Simulation summary

r2SCAN meta-GGA run on AgV4S8 (space group F-43m) finished: plasma frequency = 1.46 eV, rms Fermi velocity = 1.32 ×10⁵ m/s, resistivity times mean free path = 37.6 ×10⁻¹⁶ Ω m², spin polarisation of current = -4 %
HSE06 hybrid DFT run on Na3Mn2HfS6 (space group C2/m) finished: calculated band gap = 0.0 eV
r²SCAN+U run on Mg2MnF6 (space group P-31m) finished: largest spin moment within a sphere = 4.32 μB
r²SCAN+SOC run on Hg3S2I2 (space group Imma) finished: valence spin splitting = 0.00 meV, valence spin splitting coefficient α = 0.00 eV Å, conduction spin splitting = 0.00 meV, conduction spin splitting coefficient α = 0.00 eV Å
r2SCAN meta-GGA run on Mg6RhGa12 (space group R-3) finished: volume = 18 Å³ per atom
r2SCAN meta-GGA run on Sc2Ru5Si3 (space group Cmc21), 99Ru Mössbauer spectrum finished: mean isomer shift against Ru metal = -0.27 mm/s
r2SCAN meta-GGA run on Ti3CPN (space group P-3m1) finished: colour CIELAB (L*) = 78, colour CIELAB (a*) = -1, colour CIELAB (b*) = 4, colour CIELAB (C*) = 4
r²SCAN+rVV10 run on Sc2HBr3 (space group C2/m) finished: electrons per atom (filled shells, Sc 3d) = 1.8, band centre from the Fermi level (filled shells, Sc 3d) = -3.33 eV, electrons per atom (filled shells, H 1s) = 1.3, band centre from the Fermi level (filled shells, H 1s) = -6.48 eV, electrons per atom (filled shells, Br 4p) = 5.4, band centre from the Fermi level (filled shells, Br 4p) = -5.27 eV